Al4Sb2Te3 (No. 44) by r2SCAN+D4 → calculated E_g 1.24 eV
Y4Bi3Sb (No. 221) by r2SCAN+rVV10 → calculated E_g 0.00 eV
Ho3Sb5O12 (No. 217) by HSE (remark: 4f levels left out) → calculated E_g 4.23 eV
ScTh3N5 (No. 156) by HSEsol → calculated E_g 2.04 eV